Computed values

Task: estimate the PW91 result for silver aluminum ditelluride (No. 164) (under biaxial strain of -1.5% in the (0001) plane).
Answer: density of states within about 0.2 eV of the Fermi level 0.178 states/eV per atom, mean Fermi velocity 5.164 10⁵ m/s, energy relative to the unstrained cell 3.226 meV/atom and mean in-plane stress, positive in tension -1.339 GPa

Q: What does LDA+SOC give for MoCrSi2 (P21)?
A: The density of states within about 0.2 eV of the Fermi level is 0.898 states/eV per atom.

Task: estimate the rev-vdW-DF2 result for Ca6MgTl (No. 166) (under biaxial strain of +1.5% in the (0001) plane).
Answer: density of states within about 0.2 eV of the Fermi level 0.805 states/eV per atom

Q: What does GGA-PBEsol give for BiC2GaTi4 (No. 187)?
A: The density of states within about 0.2 eV of the Fermi level is 0.475 states/eV per atom.

Q: What does r²SCAN give for NbO4V (No. 65)?
A: The density of states within about 0.2 eV of the Fermi level is 0.405 states/eV per atom, the spin polarisation near the Fermi level is 82.58 % and the largest spin moment on one atom is 1.631 μB.

Task: estimate the GGA-PBEsol result for PdAu2CdZn4 (R-3m).
Answer: density of states within about 0.2 eV of the Fermi level 0.263 states/eV per atom

Q: What does GGA-PBEsol give for HfCoNi2Si4 (Pm) (+2% uniaxial strain along [100], other dimensions held)?
A: The density of states within about 0.2 eV of the Fermi level is 0.434 states/eV per atom, the energy relative to the unstrained cell is 2.994 meV/atom and the uniaxial stress, positive in tension is 3.880 GPa.

Q: What does GGA-PBEsol give for Hg2PdZn (No. 25) (under biaxial strain of +3% in the (001) plane)?
A: The density of states within about 0.2 eV of the Fermi level is 0.327 states/eV per atom and the mean in-plane stress, positive in tension is 1.828 GPa.

Q: What does revPBE give for a sheet of CuCoSeTe?
A: The density of states within about 0.2 eV of the Fermi level is 0.862 states/eV per atom, the spin polarisation near the Fermi level is -46.88 % and the largest spin moment on one atom is 1.733 μB.

Task: estimate the r²SCAN result for IrPt6Rh (No. 187).
Answer: density of states within about 0.2 eV of the Fermi level 1.748 states/eV per atom

Task: estimate the r²SCAN result for Na4IrO4 (I4/m).
Answer: density of states within about 0.2 eV of the Fermi level 1.226 states/eV per atom, spin polarisation near the Fermi level 14.19 % and largest spin moment on one atom 0.302 μB

Task: estimate the rev-vdW-DF2 result for NbWGeSi3 (Amm2) (+3.6% biaxial strain in the (100) plane, other dimensions held).
Answer: density of states within about 0.2 eV of the Fermi level 0.294 states/eV per atom

Q: What does GGA-PBE give for Hf2N4TiZr (No. 10) (under biaxial strain of -1% in the (001) plane)?
A: The density of states within about 0.2 eV of the Fermi level is 0.371 states/eV per atom.

Q: What does vdW-DF give for YAg4In (F-43m) (-1% biaxial strain in the (001) plane) (remark: doubtful)?
A: The density of states within about 0.2 eV of the Fermi level is 0.079 states/eV per atom.

Q: What does SCAN give for MoS2TaTe2 (No. 187) ([0001] axis strained uniaxially by -0.8%)?
A: The density of states within about 0.2 eV of the Fermi level is 0.705 states/eV per atom.

Q: What does SCAN give for CoCu2Ni (No. 99)?
A: The density of states within about 0.2 eV of the Fermi level is 0.687 states/eV per atom, the spin polarisation near the Fermi level is -54.27 % and the largest spin moment on one atom is 1.901 μB.